- tetragonal FePd₅Cu₄ in P4/mmm: r2SCAN partial DOS of Fe 3d states at EF per eV and Fe atom 0.93, partial DOS of Pd 4d states at EF per eV and Pd atom 0.22, partial DOS of Cu 3d states at EF per eV and Cu atom 0.16
- orthorhombic Y₃MgAgAu₂Cd₂ in Amm2: r2SCAN partial DOS of Y 4d states at EF per eV and Y atom 1.23, partial DOS of Ag 4d states at EF per eV and Ag atom 0.036, partial DOS of Au 5d states at EF per eV and Au atom 0.063, partial DOS of Cd 4d states at EF per eV and Cd atom 0.008
- orthorhombic Pd₃CuZn in Cmcm: r2SCAN partial DOS of Pd 4d states at EF per eV and Pd atom 0.26, partial DOS of Cu 3d states at EF per eV and Cu atom 0.14, partial DOS of Zn 3d states at EF per eV and Zn atom 0.006
- HfNiAuAl in P-3m1: r2SCAN partial DOS of Hf 5d states at EF per eV and Hf atom 0.74, partial DOS of Ni 3d states at EF per eV and Ni atom 0.37, partial DOS of Au 5d states at EF per eV and Au atom 0.15, partial DOS of Al 3p states at EF per eV and Al atom 0.31
- rhombohedral Ag₃TeSe in R3̄m: r²SCAN+rVV10 partial DOS of Ag 4d states at EF per eV and Ag atom 0.002, partial DOS of Te 5s states at EF per eV and Te atom 0.004, partial DOS of Te 5p states at EF per eV and Te atom 0.011, partial DOS of Se 4p states at EF per eV and Se atom 0.029
- monoclinic ZrNi₄Al₂ in P2₁/m: r2SCAN partial DOS of Zr 4d states at EF per eV and Zr atom 0.58, partial DOS of Ni 3d states at EF per eV and Ni atom 0.49, partial DOS of Al 3p states at EF per eV and Al atom 0.32
- cubic Laves phase MgCu₂: r2SCAN partial DOS of Cu 3d states at EF per eV and Cu atom 0.10
- orthorhombic Ta₂PtAl in Immm: r2SCAN partial DOS of Ta 5d states at EF per eV and Ta atom 0.67, partial DOS of Pt 5d states at EF per eV and Pt atom 0.25, partial DOS of Al 3p states at EF per eV and Al atom 0.25